Calculated properties

The (110) surface of CaPb3 [Pm-3m] (ending in half a plane of Pb over CaPb) was studied in r²SCAN, where its outward relaxation of surface Pb atoms relative to the slab center equals -0.17 angstrom. Within r²SCAN with HSE06 band edges, P substituting for Se in BiRhSe [P2₁3] (at the chemical potential limit most favorable to the defect) is found to have a defect formation energy at the valence band maximum (q = 0) of 1.45 eV and a defect formation energy at the valence band maximum (q = -1) of 1.45 eV. Within r²SCAN with HSE06 band edges, N substituting for Se in CuAuSe₄ [P2₁/m] (2e site at (0.57, 0.25, 0.63), most favorable growth conditions for the defect) is found to have a defect formation energy at mid-gap of 3.70 eV. Within HSE, a pair made of N substituting for O and F substituting for O in monoclinic gallium sesquioxide is found to have a metastable (+3/+2) thermodynamic transition level above the valence band edge of 0.29 eV and a metastable (+3/+2) thermodynamic transition level below the conduction band edge of 3.89 eV. In experiments on Ge (diamond, Fd-3m), the electron affinity is 4 eV (300 K). The (111) surface of type-II clathrate Ge [Fd-3m] (ending in 6 Ge over 3 Ge, from the bulk band edges) was studied in r²SCAN, where its electron affinity χ equals 4.27 eV. S substituting for N in Sr₂VN₃ [C2/c] (8f site at (0.22, 0.34, 0.37)) was studied in r²SCAN with HSE06 band edges (remark: further charges may be stable), where its (+1/0) thermodynamic transition level above the valence band edge equals 2.03 eV and its (+1/0) thermodynamic transition level below the conduction band edge equals 0.50 eV. A pair made of a H interstitial and N substituting for O in rutile tin(IV) oxide was studied in HSE, where its (+2/+1) thermodynamic transition level above the valence band edge equals 0.50 eV, its (+2/+1) thermodynamic transition level below the conduction band edge equals 2.34 eV, its (+1/0) thermodynamic transition level above the valence band edge equals 0.62 eV and its (+1/0) thermodynamic transition level below the conduction band edge equals 2.22 eV. Within r²SCAN+rVV10 with HSE06 band edges, a Sb antisite on the Al site in InAlSb₂ [R3m] (at the chemical potential limit most favorable to the defect) is found to have a defect formation energy at the valence band maximum (q = -4) of 6.86 eV.